Calculated properties

Within DFT (PBEsol), BaTiS3 (R3m) is found to have an energy of formation of -1.69 eV per atom.
TaSi5C6 (P3m1) was studied in MACE-MPA-0 (machine-learned potential), where its energy of formation equals -0.16 eV per atom.
ordered Si0.5Ge0.5O2 (P2_12_12) was studied in SevenNet-0 (machine-learned potential), where its energy of formation equals -2.08 eV per atom.
ZrNb3Si2Ge2 (Pmm2) was studied in optB88-vdW (remark: doubtful: it includes the strain energy of another functional's geometry), where its energy of formation equals -0.23 eV per atom.
Within PET-OMat-S (machine-learned potential), CuGaSTe (Aem2) is found to have an energy of formation of -0.35 eV per atom.
Within DFT (PBE), NaBeAs (F-43m) is found to have an energy of formation of -0.09 eV per atom.
RbYCr2O6 (P4/mmm) was studied in DFT (PBEsol) (remark: doubtful: it includes the strain energy of another functional's geometry), where its energy of formation equals -2.28 eV per atom.
Within DFT (r2SCAN), TlInPAs (Pmm2) is found to have an energy of formation of -0.15 eV per atom.